Calculated properties

[HSE06] SrCaY2Au4Zn4 (#12), -1.2% isotropic strain within the (001) plane: energy relative to the unstrained cell = 1.929 meV/atom, mean in-plane stress, positive in tension = -1.105 GPa
[r2SCAN] LuBiO2 (#166): lattice constant a = 3.433 Å, lattice constant c = 20.66 Å, density = 9.825 g/cm³, mean distance to the nearest neighbour = 2.281 Å, mean distance from Bi to its 2 nearest neighbours = 2.388 Å
[PET-MAD-S 1.6 (machine-learned potential)] GaAl2BN4 (I-42m): volume = 9 Å³/atom
[PBEsol] CdLuAlSe3Te (#1): hole mass (harmonic mean over directions) = 1.342 m_e
[PET-OMAD-S (machine-learned potential)] Sr2BrCl3 (#115): transverse speed of sound in a polycrystal = 1.872 km/s, elastic Debye temperature = 204.5 K
[r2SCAN] BaCd5 (#191), with the lattice vectors of BaAg5: resistivity from phonons at 300 K (in the basal plane) = 18.82 μΩ cm, resistivity from phonons at 300 K (along c) = 11.70 μΩ cm, electron-phonon coupling constant λ = 0.385, electrons' mean free path at 300 K = 10.53 nm
[r2SCAN+SOC] LaPtP (P63/mmc): density of states within about 0.2 eV of the Fermi level = 0.365 states/eV per atom
[SevenNet-l3i5 (machine-learned potential)] RbAsCl3F (P1), -3% biaxial strain in the (001) plane (remark: doubtful: it relaxed to a cell whose proportions differ from the given one's by over 8%): volume = 30 Å³/atom
[PBEsol] Au2Al2Se3Te (#5), at 6 GPa (remark: doubtful): static permittivity = 16
[HSE06] Cs2AuI (#166): density = 4.366 g/cm³, mean distance to the nearest neighbour = 3.801 Å, lattice constant a = 5.408 Å, lattice constant c = 26.57 Å, mean distance from the I site to its 6 nearest neighbours = 3.882 Å
[HSE06] BaCuZn2Ga (#44): computed band gap = 0.0 eV
[rev-vdW-DF2] In2HfCl2Br4 (#12): energy of formation = -1.5 eV/atom